Computed values

| Crystal | Symmetry | System | Method | Remark | Substitution energy E_sub [eV] |
|---|---|---|---|---|---|
| SiGe | P21/m, monoclinic | substitutional S on the Ge site (S_Ge) (next to 3 Ge and 1 Si), under -1.2% of biaxial strain in the (001) plane ({110} on the underlying cubic axes), 1 in 16 | SevenNet-l3i5 (machine-learned potential) | - | 0.4 |
| Ga4SeS3 | P3m1, trigonal | substitutional I on the Se site (I_Se), 1 in 4 | PBE+D3(BJ) | - | 1.4 |
| hcp titanium | - | Hf at a substitutional site (Hf_Ti), under +1.6% of biaxial strain in the (0001) plane, 1 in 36 | WC | doubtful: it includes the strain energy of another functional's geometry | 0.1 |
| AuCu3Sn4 | P-3m1, trigonal | substitutional Mn on the Cu site (Mn_Cu) (next to 1 Au, 1 Cu and 6 Sn), 1 in 12 | r2SCAN+rVV10 | doubtful: it includes the strain energy of another functional's geometry | 0.1 |
| Hg2AsI | R3m, rhombohedral | substitutional Ge on the As site (Ge_As), 1 in 7 | PBEsol | - | 0.3 |
| GeSi2N4 | Pm | C substituting for N (site 4 of 8), 1 in 16 | MACE-MPA-0 (machine-learned potential) | - | 2.6 |
| Ga3AlN4 | P3m1, trigonal | substitutional O on the N site (O_N) (site 3 of 4), 1 in 16 | PBE | - | -0.8 |
| InGaN2 | P3m1 | Hg substituting for In, 1 in 9 | PET-OMat-S (machine-learned potential) | - | 3.0 |
| ScGa2AlO6 | R3, rhombohedral | substitutional Ge on the Al site (Ge_Al), 1 in 4 | r²SCAN | - | 6.4 |
| Na3As-type lithium phosphide | - | substitutional Se on the P site (Se_P), 1 in 6 | PBE+D3(BJ) | doubtful: it includes the strain energy of another functional's geometry | -0.3 |
| phenacite-type germanium nitride | - | substitutional S on the N site (S_N) (site 1 of 2), 1 in 16 | rev-vdW-DF2 | doubtful: it includes the strain energy of another functional's geometry | 2.1 |
| B2NP | Cm, monoclinic | substitutional S on the N site (S_N) (site 2 of 3), 1 in 6 | LAK | doubtful: it includes the strain energy of another functional's geometry | 2.4 |
| w-boron arsenide | - | substitutional Sn on the As site (Sn_As), under -2% of biaxial strain in the (0001) plane, 1 in 18 | MACE-MPA-0 (machine-learned potential) | - | 1.8 |
| Ge2SbGaTe5 | P3m1, trigonal | substitutional Si on the Sb site (Si_Sb), 1 in 4 | SevenNet-0 (machine-learned potential) | doubtful: it includes the strain energy of another functional's geometry | 0.7 |
| zinc-blende ZnS | F-43m | N substituting for S, 1 in 16 | r2SCAN+SOC | doubtful | 3.4 |
| In4P2AsSb | P-42m | Te substituting for Sb, 1 in 4 | PBEsol | - | 0.0 |